{"compound": "triclinic InGa6P7", "space_group": "P1, no. 1", "system": "Ge incorporated on the Ga sublattice (site 2 of 3), site fraction 1/12", "method": "PBEsol", "remark": "doubtful", "substitution energy [eV]": 1.6}
{"compound": "monoclinic VP2O7", "space_group": "P21, no. 4", "system": "Nb incorporated on the vanadium sublattice, site fraction 1/4", "method": "r2SCAN+rVV10", "remark": "doubtful: it includes the strain energy of another functional's geometry", "substitution energy [eV]": -1.6}
{"compound": "C14 TaCo2", "space_group": "P63/mmc", "system": "Mn substituting for Co (site 1 of 2), 1 in 24", "method": "PBEsol", "substitution energy [eV]": -0.2}
{"compound": "orthorhombic La4Pt3Zn", "space_group": "Pmm2, no. 25", "system": "Cd incorporated on the Zn sublattice, site fraction 1/4", "method": "HSE06", "substitution energy [eV]": 0.2}
{"compound": "Ga7AlP3As5", "space_group": "Cm", "system": "Te substituting for As (site 4 of 5), 1 in 10", "method": "HSE06", "remark": "doubtful: it includes the strain energy of another functional's geometry", "substitution energy [eV]": 1.5}
{"compound": "rhombohedral HfSeH2", "space_group": "R3m, no. 160", "system": "Sb incorporated on the Se sublattice, site fraction 1/16", "method": "PET-OMat-S (machine-learned potential)", "substitution energy [eV]": 2.3}
{"compound": "stannite Cu2HgSnTe4", "system": "Ca incorporated on the Cu sublattice, site fraction 1/8", "method": "HSE06", "remark": "doubtful: it includes the strain energy of another functional's geometry", "substitution energy [eV]": -1.5}
{"compound": "cubic KF", "space_group": "Pm-3m, no. 221", "system": "Br incorporated on the F sublattice, site fraction 1/16", "method": "HSE06", "substitution energy [eV]": 2.8}
{"compound": "tetragonal Ta4NbC4", "space_group": "I4/m, no. 87", "system": "S incorporated on the C sublattice, site fraction 1/16", "method": "HSE06", "remark": "doubtful: it includes the strain energy of another functional's geometry", "substitution energy [eV]": 1.8}
{"compound": "tetragonal K2HF", "space_group": "P4/mmm, no. 123", "system": "Ba incorporated on the K sublattice (next to 4 F and 2 H), site fraction 1/16", "method": "r2SCAN+D3(BJ)", "substitution energy [eV]": 1.0}
{"compound": "rhombohedral MgLa2GeO6", "space_group": "R-3, no. 148", "system": "Ir incorporated on the Mg sublattice, site fraction 1/4", "method": "HSE06", "remark": "doubtful: it includes the strain energy of another functional's geometry", "substitution energy [eV]": 7.6}
{"compound": "ScTl2SbTe4", "space_group": "P2/m", "system": "Pb substituting for Tl (site 1 of 2), 1 in 8", "method": "PET-MAD-S 1.6 (machine-learned potential)", "substitution energy [eV]": 0.3}